Calculated properties

We ran r2SCAN meta-GGA on monoclinic Ta2NbMo5 in No. 12 and found that its average of the 14 shortest interatomic distances from the Ta site is 2.956 Å.

When monoclinic Ta2Mo in No. 12 is calculated with r2SCAN meta-GGA, the average of the 14 shortest interatomic distances from the Ta site is 3.006 Å.

When ZrTaV10 in C2/m is calculated with r2SCAN meta-GGA, the average of the 14 shortest interatomic distances from the Ta site is 2.875 Å.

When monoclinic ordered Ta0.5Nb0.5Mo in No. 6 is calculated with r2SCAN meta-GGA, the average of the 14 shortest interatomic distances from the Ta site is 2.975 Å.